First-principles data

* CaTi2Ir2 [I4/mmm]: rSCAN formation energy -0.81 eV per atom
* Al5N4Sb [I-4m2]: SCAN formation energy -1.14 eV per atom
* Ac4N2Se3 [C2/m, no. 12]: HSE06 hybrid DFT (remark: doubtful: it relaxed to a cell whose proportions differ from the given one's by over 8%) formation energy -1.92 eV per atom
* BaAu2Sn2 [P21/m, no. 11]: DFT (PBEsol) formation energy -0.64 eV per atom
* Ag3AuTeSe [R3, no. 146]: DFT-LDA (remark: doubtful: it includes the strain energy of another functional's geometry) formation energy 0.08 eV per atom
* K2CdZrO4 [I-4]: DFT-LDA formation energy -2.33 eV per atom
* TaVMoIr [F-43m, no. 216]: PET-OMat-S (machine-learned potential) formation energy -0.34 eV per atom
* CaPt2Sn [P4/mmm, no. 123]: DFT (PBEsol) formation energy -0.65 eV per atom
* BaRuCoAs2 [I-4m2]: DFT (PBEsol) formation energy -0.68 eV per atom
* LaZnAs [P3m1]: SevenNet-0 (machine-learned potential) formation energy -0.89 eV per atom
* alpha-V2O5 [Pmmn]: r²SCAN+D3(BJ) formation energy -2.45 eV per atom; vs observed: formation enthalpy -370.6 kcal/mol (298.15 K)
* Ir2Si [Fm-3m, no. 225]: RPA@PBEsol (remark: doubtful: it includes the strain energy of another functional's geometry) formation energy -0.39 eV per atom
* Cu2VTeS3 [Cm]: rVV10 formation energy -0.49 eV per atom
* Sr2BaCaMg2P2As2 [Cm]: PET-OMat-S (machine-learned potential) formation energy -1.03 eV per atom
* MgYZn4 [Immm]: HSE06 hybrid DFT formation energy -0.24 eV per atom
* NaAlMo2O8 [P-3m1, no. 164]: mBEEF formation energy -2.50 eV per atom
* Ag4Zn2InGa [Cmmm]: SCAN (remark: doubtful: it includes the strain energy of another functional's geometry) formation energy 0.04 eV per atom
* Ba2NCl [R-3m, no. 166]: LAK (remark: doubtful: it includes the strain energy of another functional's geometry) formation energy -1.59 eV per atom
* wurtzite-derived Mg2PN3: WC (remark: doubtful: it includes the strain energy of another functional's geometry) formation energy -1.02 eV per atom
* Sr3As2 [P-3m1, no. 164]: DFT (PBEsol) formation energy -1.11 eV per atom; vs observed: Sr3As2 (phase not stated): formation enthalpy -147.3 kcal/mol (298 K)
* HfZrCoNi [Amm2]: PET-OMat-S (machine-learned potential) formation energy -0.45 eV per atom
* LaInSeS [Pm, no. 6]: r2SCAN meta-GGA formation energy -1.62 eV per atom
* SrScAgSe3 [Cmcm]: MS0 formation energy -1.50 eV per atom
* GaB3As2BiSb [Cm, no. 8]: r2SCAN meta-GGA formation energy 0.40 eV per atom